{"compound": "Ag2CuIn4(110) surface", "space_group": "C2/m", "system": "film 8.1 angstroms in thickness", "method": "DFT (PBEsol)", "vacuum work function [eV]": 4.08}
{"compound": "Na2LiRhH6(110) surface", "space_group": "Fm-3m", "system": "film 10.2 angstroms in thickness", "method": "WC", "remark": "doubtful: it includes the strain energy of another functional's geometry", "surface formation energy [J m⁻²]": 0.63}
{"compound": "SrRh2Ga2", "space_group": "Cmme", "system": "substitutional Al on the Ga site (4-fold site), substituted fraction x = 1/12", "method": "DFT (PBEsol)", "ΔE_sub [eV]": -0.16}
{"compound": "Co4Zn4Sn2SiGe", "space_group": "Imm2", "method": "MS-B86bl", "electronic density of states near the Fermi level (within about 0.4 eV) [states/eV per atom]": 0.563}
{"compound": "BaPt4Si4", "system": "thin film exposing the (100) face, slab thickness of about 13 Å, indexed in the ordered cell, Pt atoms nearest the surface replaced with Cu", "method": "HISS+SOC", "electronic density of states near the Fermi level (within about 0.2 eV) [states/eV per atom]": 0.164}
{"compound": "Co3PtAl4", "space_group": "P4/mmm", "system": "substitutional Si on the Al site, substituted fraction x = 1/16", "method": "HSE06 hybrid DFT", "electronic density of states near the Fermi level (within about 0.4 eV) [states/eV per atom]": 0.229}
{"compound": "Na3LaCl6", "space_group": "R-3", "method": "DFT (PBEsol)", "average volume per atom [Å³/atom]": 28.1}
{"compound": "K2HSBr", "space_group": "P2_1/m", "system": "substitutional Rb on the K site (7-fold site), substituted fraction x = 1/12", "method": "DFT (PBEsol)", "a-axis length [Å]": 6.559, "cell parameter along the b axis [Å]": 4.815, "lattice parameter c [Å]": 8.875, "⟨d⟩ from the doped site to its 7 NNs [Å]": 3.293, "relative change in mean atomic volume [%]": 1.158}